DFT results

LAK on r2SCAN geometries run on a-GaZnO (Ga:Zn = 5:1), Ga atom (bonded to 5 O at 1.87 to 2.18 Å), defect-free, quenched sample 4 (remark: such values missed their lab check; a learned potential made the glass) finished: ⁷¹Ga quadrupolar coupling constant C_Q = 22.2 MHz
LAK on r2SCAN geometries run on a-InGaO (In:Ga = 1:5), Ga atom (bonded to 4 O; 2.84 Å from the defect) at an O vacancy (charge +2; the missing O was bonded to 3 Ga; nearest metals Ga at 2.1 Å, Ga at 2.5 Å, Ga at 2.8 Å, Ga at 3.1 Å and Ga at 3.2 Å) (remark: such values missed their lab check; a learned potential made the glass; the sign means little, as η is near 1) finished: ⁷¹Ga quadrupolar coupling constant C_Q = 13.7 MHz